Computed values

Within r2SCAN ΔSCF on r2SCAN+rVV10 geometries, a W atom (in F5W; bonded to 5 F, and to O of the surface) of the adsorbed product of the step O-H* + WF6 → O-WF5* + HF on α-quartz SiO₂(10-10) carrying 7.6 nm⁻² of vicinal silanols (areal coverage of 0.76 per square nanometer) (remark: its lab check passed, but had no case like this; its calibration, in a metal, may not carry over; the product may have lower forms; less sure, as electrons probably drifted into a level that the hole pulls down; functionals disagree widely; less sure for a transition metal in a compound) is found to have a W 4f7/2 BE (vs. E_vac of the adsorbate-free surface, one-point calibration to experiment) of 43.95 eV.
Within r2SCAN ΔSCF on r2SCAN+rVV10 geometries, a surface W atom (bonded to 10 W, and to In of the adsorbate; level with the adsorbate-free surface's top heavy atom; one of 3 alike) beside the adsorbed product of the step InMe3 → InMe2* + Me* on bare W(110) (coverage 0.88 per nm²) (remark: its lab check passed, but had no case like this; the product may have lower forms) is found to have an E_B(W 4f7/2) (E_F = 0, calibrated to one experimental line) of 31.16 eV, a W 4f7/2 core-level shift with respect to the substrate line of -0.23 eV, a W 4f7/2 initial-state shift vs. the substrate line of -0.08 eV and a ΔBE_final(W 4f7/2) vs. substrate peak of -0.15 eV.
A W atom (in a molecule with no bond to the surface; bonded to 4 N) of intact adsorbed W(NtBu)2(NMe2)2 on hydroxylated α-Al₂O₃(0001) surface with 15.3 bridging OH groups per nm² (areal coverage of 0.73 per square nanometer) was studied in PBEsol ΔSCF on r2SCAN+rVV10 geometries (remark: its lab check passed, but had no case like this; its calibration, in a metal, may not carry over; less sure for a transition metal in a compound), where its W 4f7/2 BE (vs. E_vac of the adsorbate-free surface, one-point calibration to experiment) equals 37.23 eV.
Within PBEsol ΔSCF on r2SCAN+rVV10 geometries, a W atom (bonded to 6 F, and to O of the surface) of intact adsorbed WF6 on (10-10)-oriented AlN whose outermost Al atoms each carry one OH and whose outermost N atoms each carry one H (areal coverage of 1.08 per square nanometer) (remark: its lab check passed, but had no case like this; the surface is metastable, as it has a lower form; partly dissociated, with a bond stretched by over 18%; its calibration, in a metal, may not carry over; at best metastable, as a reacted form is lower; a bond of the surface opens; less sure, as electrons probably drifted into a level that the hole pulls down; functionals disagree widely; less sure for a transition metal in a compound) is found to have a W 4f7/2 BE (vs. E_vac of the adsorbate-free surface, one-point calibration to experiment) of 41.70 eV.
Within LAK ΔSCF on r2SCAN geometries, a W atom (bonded to 1 O at 2.16 Å, 8 W at 2.62 to 3.22 Å and 1 Al at 3.06 Å; in the electrode's outer plane) in a stack of amorphous Al2O3 between W(110) electrodes (remark: atoms' shifts narrowly missed their lab check; one small model of the interface; the stack has a lower, rebuilt form) is found to have a W 4f7/2 core-electron binding energy (CEBE) from the Fermi level, with one-line calibration to experiment of 31.25 eV and a shift in W 4f binding energy from its average over the electrode's interior tungsten atoms of 0.08 eV.
A W atom (bonded to 6 F, and to N of the surface) of intact adsorbed WF6 on clean (10-10) surface of GaN (areal coverage of 1.01 per square nanometer) was studied in HSE06 ΔSCF on r2SCAN+rVV10 geometries (remark: its lab check passed, but had no case like this; partly dissociated, with a bond stretched by over 18%; its calibration, in a metal, may not carry over; less sure, as electrons probably drifted into a level that the hole pulls down; functionals disagree widely; less sure for a transition metal in a compound), where its W 4f7/2 BE (vs. E_vac of the adsorbate-free surface, one-point calibration to experiment) equals 41.89 eV.